Simulation summary

1. a shorted capacitor of polar (Pca21) ZrO2 (001) between Zr-ended ZrN(111) electrodes, 8 cation planes thick, rock-salt ZrN strained to fit the film, abrupt single-domain model, polarization counted from cubic fluorite, at the interface that the polarization points toward: r2SCAN+rVV10 (remark: not checked against measurements; the electrode is strained by up to 6.2%; the film reconstructed here) areal density of contacts from the film's O to the electrode's Zr 22.5 per nm², shortest length of contacts from the film's O to the electrode's Zr 2.20 Å, mean length of contacts from the film's O to the electrode's Zr 2.30 Å, areal density of contacts from the film's Zr to the electrode's Zr 27.5 per nm², shortest length of contacts from the film's Zr to the electrode's Zr 3.03 Å, mean length of contacts from the film's Zr to the electrode's Zr 3.48 Å
2. a shorted capacitor of polar (Pca21) ZrO2 (001) between Zr(0001) electrodes, 8 cation planes thick, hcp Zr strained to fit the film, abrupt single-domain model, polarization counted from cubic fluorite, at the interface that the polarization points toward: r2SCAN+rVV10 (remark: not checked against measurements; the electrode is strained by up to 6.2%; an electrode reconstructed; the film reconstructed here) areal density of contacts from the film's O to the electrode's Zr 22.5 per nm², shortest length of contacts from the film's O to the electrode's Zr 2.15 Å, mean length of contacts from the film's O to the electrode's Zr 2.29 Å, areal density of contacts from the film's Zr to the electrode's Zr 30.0 per nm², shortest length of contacts from the film's Zr to the electrode's Zr 3.05 Å, mean length of contacts from the film's Zr to the electrode's Zr 3.51 Å